Calculated properties

- the gas-phase dissociative electron attachment e⁻ + Ti(SiH3)(NMe2)3 → Ti(NMe2)3 + SiH3⁻: PBE0-D3(BJ)//ωB97X-D3(BJ) (remark: not checked against measurements) thermodynamic threshold energy at 0 K 1.10 eV
- gas-phase dissociative ionization e⁻ + BCl2(NHtBu) → BCl(NHtBu) + Cl⁺ + 2 e⁻: CCSD(T)//ωB97X-D3(BJ) (remark: not checked against measurements) thermodynamic threshold energy at 0 K 17.99 eV
- gas-phase ion-pair formation e⁻ + AsMe2(SiMe3) → AsMe2⁻ + SiMe3⁺ + e⁻: CCSD(T)//ωB97X-D3(BJ) (remark: not checked against measurements) thermodynamic threshold energy at 0 K 8.40 eV
- the gas-phase ion-pair formation e⁻ + In(NH2)(NHtBu)2 → In(NH2)(NHtBu)⁻ + NHtBu⁺ (rearranged) + e⁻: PBE0-D3(BJ)//ωB97X-D3(BJ) (remark: not checked against measurements) thermodynamic threshold energy at 0 K 5.80 eV
- the gas-phase ion-pair formation e⁻ + NiH(iPr-amd) → Ni(iPr-amd)⁺ + H⁻ + e⁻, iPr-amd: N,N'-diisopropylacetamidinato: r2SCAN-D4//ωB97X-D3(BJ) (remark: not checked against measurements) thermodynamic threshold energy at 0 K 8.08 eV
- gas-phase dissociative ionization e⁻ + Cu(nacnac)(CNMe) → Cu(CNMe) + nacnac⁺ (rearranged) + 2 e⁻, CNMe: methyl isocyanide, nacnac: N,N'-dimethyl-2,4-pentanediiminato: ωB97M-V//ωB97X-D3(BJ) (remark: not checked against measurements) thermodynamic threshold energy at 0 K 8.61 eV
- gas-phase dissociative ionization e⁻ + Se(NHMe)(NEtMe) → Se(NHMe) + NEtMe⁺ (rearranged) + 2 e⁻: CCSD(T)//ωB97X-D3(BJ) (remark: not checked against measurements) thermodynamic threshold energy at 0 K 7.17 eV
- gas-phase dissociative ionization e⁻ + CoCp(CO)(NCMe) → CoCp(CO)⁺ + MeCN + 2 e⁻, NCMe: acetonitrile: r2SCAN-D4//ωB97X-D3(BJ) (remark: not checked against measurements; a ground state's spin is unsure) thermodynamic threshold energy at 0 K 8.47 eV
- the gas-phase dissociative electron attachment e⁻ + MgCpPh → MgPh⁻ + Cp: PBE0-D3(BJ)//ωB97X-D3(BJ) (remark: not checked against measurements) thermodynamic threshold energy at 0 K 2.38 eV
- gas-phase ion-pair formation e⁻ + AsH(NEt2)2 → As(NEt2)2⁺ + H⁻ + e⁻: r2SCAN-D4//ωB97X-D3(BJ) (remark: not checked against measurements) thermodynamic threshold energy at 0 K 7.62 eV
- gas-phase dissociative ionization e⁻ + SbCl2(OtBu) → SbCl(OtBu)⁺ + Cl + 2 e⁻: ωB97M-V//ωB97X-D3(BJ) (remark: not checked against measurements) thermodynamic threshold energy at 0 K 10.88 eV
- gas-phase dissociative ionization e⁻ + Pd(NH2)(hfac) → Pd(hfac) + NH2⁺ + 2 e⁻, hfac: hexafluoroacetylacetonato: B2GP-PLYP-D3(BJ)//ωB97X-D3(BJ) (remark: not checked against measurements) thermodynamic threshold energy at 0 K 13.17 eV
- gas-phase dissociative electron attachment e⁻ + GeH3(NHtBu) → GeH3 + NHtBu⁻: CCSD(T)//ωB97X-D3(BJ) (remark: not checked against measurements) thermodynamic threshold energy at 0 K 2.55 eV
- gas-phase dissociative electron attachment e⁻ + Si(nBu)Cl3 → SiCl3 + nBu⁻: CCSD(T)//ωB97X-D3(BJ) (remark: not checked against measurements) thermodynamic threshold energy at 0 K 3.95 eV
- gas-phase dissociative electron attachment e⁻ + Ti(NMe2)(OH)3 → Ti(OH)3⁻ + NMe2: CCSD(T)//ωB97X-D3(BJ) (remark: not checked against measurements) thermodynamic threshold energy at 0 K 2.92 eV
- gas-phase ion-pair formation e⁻ + MgCl(NMe2) → MgCl⁻ + NMe2⁺ (rearranged) + e⁻: B2GP-PLYP-D3(BJ)//ωB97X-D3(BJ) (remark: not checked against measurements) thermodynamic threshold energy at 0 K 7.08 eV